Computed values

Formula  Symmetry  Case  Theory  Remark  Result
freestanding HfO2 membrane with (101) faces and 8 cation layers, derived from the polar oIII polymorph (Pca2_1)  -  polar c axis, +3% in-plane biaxial strain, 1 OH⁻ on the P+ face and 1 H⁺ on the P− face per 39 Å²  HSE06 on r2SCAN+rVV10 geometries  not checked against measurements; the bare film is only metastable; sensitive to the arrangement of H  IE shift vs. bare film (from bulk Ev, avg. of both faces) 0.20 eV
the reaction Ti(N(CH3)2)3(Cp)* → Ti(N(CH3)2)3* + (Cp)* on N/Ti-terminated TiN(100)  -  -  rev-vdW-DF2  this method missed its lab check; the saddle is mainly another motion than the bond's breaking  reaction barrier measured from the adsorbed reactant 0.55 eV; transition-state level on the energy profile, with the gas-phase reactant as zero -0.49 eV
(110) face of AlAs, otherwise bare  -  reaction Cl* + H* → HCl(g) (recombinative desorption) at two bonded surface atoms (Al-Cl and As-H), 1.36 nm² surface cell  r2SCAN+rVV10  its k-points omit Γ, so the gap may be too wide  energy of the slab's highest occupied state with respect to vacuum prior to reaction -5.97 eV; E_LUMO of the slab vs. vacuum (before the step) -4.06 eV; E_HOMO (slab, vs. vacuum, after reaction, any gas product removed) -5.81 eV
TiSi2  Fddd  Ar migration by the interstitial mechanism, at rest Ar takes a site of Si and pushes that atom out, with a the shortest axis and c the longest  r2SCAN  not checked against measurements; the small cell strains the interstitial, raising its energy; the small cell strains the saddle, raising its energy; an unconverged hop may be higher; a lower path may have been missed; by separate channels that join only at a higher energy  classical (010) in-plane migration barrier (no ZPE) 1.03 eV; ZPE-corrected diffusion barrier in the (010) plane 1.03 eV
amorphous Ga-Zn mixed oxide with a molar Ga-to-Zn ratio of 5:1  -  O atom (neighbours Ga at 1.86 Å (which has 4 O), Ga at 1.90 Å (5 O), Ga at 2.13 Å (5 O), Zn at 2.15 Å (3 O); 3.45 Å from the defect) at an O vacancy (charge 0; the missing O was bonded to 2 Ga and 1 Zn; nearest metals Zn at 1.6 Å, Ga at 1.7 Å, Ga at 1.7 Å, Ga at 3.2 Å and Ga at 3.7 Å)  HSE06 ΔSCF on r2SCAN geometries  not checked against measurements; a learned potential made the glass  O 1s chemical shift in binding energy, referenced to the average of all O sites in the defect-free film -0.28 eV
Si-doped GaAlAs2 (P-4m2, 3.12% of As sites substituted, 6.8×10²⁰ cm⁻³)  -  ordered-alloy model without spin-orbit coupling, periodic arrangement of neutral dopant atoms, undoped bulk r2SCAN cell dimensions  r2SCAN  not checked against measurements  Γ-valley offset from the conduction band edge in the undoped material 0.074 eV; dopant-induced change in the offset of the zone-center conduction valley from the band edge 0.019 eV; conduction valley energy at k = 0.94·M (from Γ) relative to the CBM in the undoped host 0.304 eV; change on doping in the energy of the conduction valley at 0.94 of the way from Γ to M relative to the band edge -0.016 eV
a-In–Ga–Zn–O with cation ratio In:Ga:Zn = 3:1:1  -  O atom (bonded to 1 In, 1 Ga and 1 Zn; 3.32 Å from the defect) at an O vacancy with one H 3.4 Å away (charge -1; as H on metal; the missing O was bonded to 2 In, 1 Ga and 1 Zn; the metals nearest to the vacant site are In at 1.9 Å, In at 1.9 Å, In at 2.5 Å, Zn at 2.5 Å and Ga at 3.3 Å)  r2SCAN  not checked against measurements; a learned potential made the glass; metals trap two of the electrons, and in HSE06 such forms are almost never as stable as charge +1; without the cell's charged background, about 0.2 eV higher per unit of positive charge; with the core hole its sign may differ  initial-state ΔBE(O 1s) vs. the O mean in the defect-free film 0.15 eV; initial-state O 1s core-level shift (CLS) from the same atom's binding energy in the pristine structure -0.17 eV
W  Im-3m  ordered substitutional alloy with Al occupying 1/16 of the W sites, neutral W15Al supercell, space group Pm-3m, uniaxial tension along [100], transverse stresses relaxed  r2SCAN  -  strain energy at 15% tensile strain 270.1 meV per atom; strain energy at 17.5% tensile strain 330.5 meV per atom
α-AlF3(01-12), 5c site  -  ligand transfer F* + AlCl(CH3)2 → Cl* + AlF(CH3)2, which hands Cl to a top Al atom (originally bonded to 5 F; already with 1 Cl in place of as many F), surface unit cell of 1.92 nm²  r2SCAN+rVV10  other bonds change too; the saddle covers only part of the step; the saddle may be that of another motion  ZPVE correction to the energy barrier measured from the first point of the pathway -0.02 eV; difference in zero-point vibrational energy between the transition state and the separated reactants 0.06 eV
(0001)-oriented beta-Si3N4 with surface concentrations of 6.0 NH2/nm2 and 6.0 NH/nm2  -  reaction N-H* + BMe3 → N-BMe2* + CH4 (first ligand exchange), 1.50 nm² surface cell  r2SCAN+rVV10  -  E_HOMO (slab, vs. vacuum, after reaction, any gas product removed) -4.55 eV; E_LUMO of the reacted slab vs. vacuum (any gas-phase product removed) -0.67 eV; difference in surface-normal dipole per cell, reacted surface without any gaseous product minus the step's starting surface (positive towards the vacuum) -0.25 e Å
polar Pca2₁ phase of ZrO2 with 6.25 cat.% Ta and N on 3.12% of anion sites  -  zero stress, single Zr30Ta2O62N2 SQS, homogeneous polarization switching via Pbcm, O ions crossing the cation planes  r2SCAN+rVV10  -  mean anion shift relative to the cation sublattice 0.695 Å; effective charge of an anion over its travel -2.02 e
amorphous ZnSnO3  -  reaction Sn-O + H2 → Sn-H + H-O of one molecule with one Sn-O bond, at one 2.09 Å bond picked as typical, with the attacked Sn bonded to 6 O, and the leaving O to 2 Sn and 1 Zn at angles of 98° and 108° to the bond  r2SCAN on r2SCAN+rVV10 geometries  barely checked against measurements; a learned potential made the glass; other bonds change too; probably about 0.2 eV too low, to judge by coupled cluster on molecules; the search is unsure in glasses with a metal; reducing the cations instead may be far more favourable  ΔE‡ (relative to the separated gas molecule and glass) 2.27 eV; Ea (from the molecule's lowest state next to the bond) 1.35 eV
amorphous-phase ZrSiO4  -  one Kr atom, most stable location in one simulation box, center-to-nearest-atom distance in undisturbed glass: 1.82 Å, shortest contact: Kr···O 2.80 Å  r2SCAN+rVV10  not checked against measurements; a learned potential made the glass; bonds of the glass change  ΔE_sol (free gas → dissolved state, negative if exothermic) 0.51 eV; ZPE correction to the solution energy 0.02 eV
single He atom on free-standing 1H-MoS2 (monolayer), O_S substitutional defect on the upper face  -  transition-state structure for through-plane transport  r2SCAN+rVV10  -  height above the sheet's mid-plane -0.55 Å; lateral distance from the defect center 1.70 Å; atoms-in-molecules (Bader) charge of the helium atom -0.09 e; smallest separation between the guest helium and any molybdenum atom of the host sheet 1.80 Å; hole enlargement (displacement away from the guest in the sheet plane, averaged over the nearest atoms) 0.14 Å; maximum atomic displacement in the sheet 0.22 Å
amorphous In-Ga mixed oxide with a molar In-to-Ga ratio of 2:1  -  O atom (neighbours In at 2.08 Å (which has 5 O), In at 2.11 Å (5 O), In at 2.18 Å (6 O); 2.24 Å from the defect) at an O vacancy (charge +2; the missing O was bonded to 3 In; nearest metals In at 2.2 Å, In at 2.3 Å, In at 2.5 Å, In at 3.4 Å and In at 3.4 Å), spectral broadening 1 eV, measured ZnO peak used as the energy calibration standard  r2SCAN with half a core hole  not checked against measurements; a learned potential made the glass  cross section at the 1st of 3 maxima in the O K-edge NEXAFS spectrum 1.31 Mb; σ_abs at O K-edge peak 2 of 3 0.85 Mb; O K-edge absorption cross section at the 3rd of 3 peaks 0.69 Mb
amorphous In-Ga-Zn oxide (In:Ga:Zn = 1:2:1)  -  Ga atom (bonded to 5 O; to 4 O without the defect; 2.84 Å from the defect) at interstitial H (charge -1; as a hydroxyl; nearest metals In at 2.6 Å, In at 2.6 Å, Ga at 2.7 Å, Ga at 2.8 Å and Ga at 3.0 Å)  r2SCAN  such values missed their lab check; a learned potential made the glass; metals trap two of the electrons, and in HSE06 such forms are almost never as stable as charge +1; includes a lasting rearrangement of the glass; the sign means little, as η is near 1  nuclear quadrupole coupling constant C_Q of ⁷¹Ga -24.4 MHz; quadrupolar asymmetry parameter ηQ 0.98